First-principles data

CsSrYCl6 [P312] was studied in r2SCAN+rVV10 shifted to the HSE06 gap, where its long-wavelength limit of the optical refractive index n∞ equals 1.59, its high-frequency dielectric constant equals 2.53, its real part of the complex refractive index at 589 nm equals 1.61, its long-wavelength birefringence equals 0.009, its birefringence (λ = 589 nm) equals 0.010 and its reciprocal dispersive power equals 45. Y3Ru3Al [Cmcm] was studied in r2SCAN, where its spectral width of the hyperbolic regime equals 0.00 eV and its ⟨ε2^inter⟩ (800–2500 nm) equals 40. Cu3S2Cl2 [P2/m] was studied in r2SCAN, where its S–S nearest-neighbor distance equals 2.10 Å, its Cu–S nearest-neighbor distance equals 2.22 Å and its Cu–Cl nearest-neighbor distance equals 2.29 Å. Rh9Hf3Y3Si2 [P-62m] was studied in r2SCAN, where its D(EF) with spin-orbit interaction equals 0.25 per eV per atom and its E_coh with spin-orbit coupling equals 6.14 eV per atom. Within r2SCAN, KH3FPO4 [P2_1/c] is found to have a C11 of 23.5 GPa, a C12 of 13.1 GPa, a C13 of 10.3 GPa, a C22 of 49.4 GPa, a C23 of 4.5 GPa and a C33 of 57.1 GPa. Sc4CoNi2Cu [R-3m] was studied in r2SCAN, where its magnetization M equals 0.00 μB per atom. Within r2SCAN, RhBa4O [Cmcm] is found to have a DOS at the Fermi level of 0.50 per eV per atom. Bi2La2O7 [Fd-3m] was studied in r2SCAN, where its absorption cross section per unit volume of a small sphere in water from 400 to 700 nm equals 4.4 μm²/μm³ and its absorption cross section per unit volume of a small sphere in water from 700 to 1350 nm equals 0.77 μm²/μm³. Within r2SCAN, C14H12ClCuN2O4 [C2/c] is found to have a r²SCAN energy gap without spin-orbit interaction of 1.05 eV. In the lab, Mn2LuO5 (Pbam) shows a density of 7.05 g/cm³ (X-ray). Within r2SCAN+U, Mn2LuO5 [Pbam] is found to have an energy above the ground-state hull of 0.0 meV atom⁻¹ and a ρ_calc of 7.10 g/cm3. Y3ScO [Pm-3m] was studied in r2SCAN, where its EFG tensor eigenvalue Vzz for O equals -0.65 ×10²¹ V/m², its oxygen electric field gradient (EFG) asymmetry parameter equals 0.00, its magnitude of the O quadrupole coupling constant equals 0.403 MHz and its highest ν_NQR(O) equals 0.121 MHz. LaRb2CsF6 [C2/m] was studied in r2SCAN, where its effective hole mass along a direction tilted 3° from the normal to the b–c plane equals 2.5 m0, its hole effective mass at 3 degrees from the crystallographic c direction equals 22 m0 and its hole effective mass along the b axis equals 31 m0. Within r2SCAN+rVV10, NaRbTe [P4/nmm] is found to have a heat of formation of -1.21 eV per atom. Within r2SCAN, Pu2MnNa3S6 [C2/m] is found to have a magnetic moment on the manganese atom of 4.41 Bohr magnetons and a magnetic moment on the plutonium atom of 4.43 Bohr magnetons. Iridium-193 Mössbauer spectra of IrRuCaSi2 [I-4m2] was studied in r2SCAN, where its δ(Ir) relative to metallic Ir equals 0.10 mm/s. HgCrCl2 [C2/m] was studied in r2SCAN+U+rVV10, where its mdh* equals 3.3 m0, its Nv at room temperature equals 1.5e+20 cm⁻³ and its E(VB) − E(VB−1) in the spin channel of the valence-band maximum equals 0.17 eV. Cu3PdSc4 [P4/mmm] was studied in r2SCAN, where its Sc–Cu nearest-neighbor distance equals 2.81 Å and its Sc–Pd nearest-neighbor distance equals 2.84 Å. Within r2SCAN, Al9Fe4ErSi6 [P4_2/nmc] is found to have an ε2^inter(3 eV) of 26 and an ε2^inter(5 eV) of 16. EuHBr [P4/nmm] was studied in r2SCAN, where its number of electrons in occupied 4p states per Br atom equals 5.3 and its bromine 4p band centre (filled states only, valence band top at zero) equals -5.14 eV. Within r2SCAN, TiBaTeO6 [P-31c] is found to have a r²SCAN energy gap without spin-orbit interaction of 3.05 eV. Pu2CdBa3O9 [P-3m1] was studied in r2SCAN, where its average volume per atom equals 16.2 Å³ per atom. Cu10Ge3 [P6_3/m] was studied in r2SCAN, where its (ρλ)_max (worst transport axis) equals 14.5 ×10⁻¹⁶ Ω m². AgHg2O5N [Pnma] was studied in r2SCAN+rVV10, where its c-axis hole effective mass equals 1.6 m0, its hole effective mass along the b axis equals 4.9 m0 and its hole effective mass along a equals 7.6 m0. Within r2SCAN, Pd5Sr6O15 [C2] is found to have a modulus of rigidity (G) of 36.7 GPa, a modulus of elasticity in tension of 98.0 GPa, a Poisson's ratio (μ) of 0.33, a ρ_calc of 5.99 g/cm3, a bulk modulus (K) of 96.6 GPa and a universal anisotropy factor AU of 1.3.